DFT results

crystal, space group, case, theory, remark, result
beta-Ga2O3, C2/m, "Co on Ga's site, charge +1, spin 1/2, on the Ga site with 6 O at a mean 2.00 Å, about Cs symmetry, nucleus: Co with 6 O at 1.84 to 1.95 Å, part of the defect and with the most spin", r2SCAN on HSE06 geometries, -, net spin on the atom (in its Voronoi cell) 0.826 electrons
WOCl4 adsorbed on W(110), -, -, rev-vdW-DF2, "some starts fell apart, so it may be short-lived", zero-point energy change on adsorption 0 eV; net Bader charge on the adsorbate -1.84 e; work function change on adsorption (one adsorbate per 1.14 nm²) 0.39 eV; highest harmonic wavenumber of the adsorbate 512 cm-1